According to r²SCAN, a-In-Sc-O (In:Sc = 5:1) containing an H_i defect (charge state q = +1, hydroxyl with r(O–In) = 2.17, 2.18, 2.43 Å and r(H···O) = 1.56 Å to the next O) (remark: a learned potential made the glass; this method's wavenumbers just missed their lab check) has an O-H stretching mode frequency (harmonic) of 2747 cm-1, an O-H bond length of 1.014 Å and a Bader net charge on hydrogen of 0.62 e.

At the r²SCAN level, interstitial H in amorphous In-Sn oxide (In:Sn = 9:1) (charge +1, as a hydroxyl whose O is bonded to In at 2.27 Å, In at 2.28 Å, In at 2.29 Å, with the next O 1.63 Å from H) (remark: a learned potential made the glass; this method's wavenumbers just missed their lab check) shows an O-H stretching mode frequency (harmonic) of 3043 cm-1, an O-H bond length of 0.997 Å and a Bader net charge on hydrogen of 0.60 e.

According to r²SCAN, a-In-Ga-Mg-O (In:Ga:Mg = 1:1:1) containing an H_i defect (-1 charge, hydroxyl H on an O linked to Ga at 1.85 Å and Mg at 2.21, 2.57 Å, next O at 1.74 Å from H) (remark: a learned potential made the glass; this method's wavenumbers just missed their lab check) has an O-H stretching mode frequency (harmonic) of 3377 cm-1, an O-H bond length of 0.981 Å and a Bader net charge on hydrogen of 0.62 e.

At the r²SCAN level, interstitial H in amorphous Ga-Sn-Zn oxide (Ga:Sn:Zn = 1:2:4) (charge +1, as a hydroxyl whose O is bonded to Zn at 1.97 Å, Sn at 2.07 Å, with the next O 1.87 Å from H) (remark: a learned potential made the glass; this method's wavenumbers just missed their lab check) shows an O-H stretching mode frequency (harmonic) of 3519 cm-1, an O-H bond length of 0.975 Å and a Bader net charge on hydrogen of 0.61 e.